Calculated properties

When tetragonal Nb<sub>2</sub>VCo<sub>9</sub> [P4/mmm] is calculated with DFT (r2SCAN), the permittivity at 633 nm (ε1) is 4.8 and the permittivity at 633 nm (ε2) is 52.
When tetragonal Mg<sub>2</sub>Au<sub>9</sub>Zn [P4/mmm] is calculated with DFT (r2SCAN), the states at the Fermi level is 0.30 per eV per atom.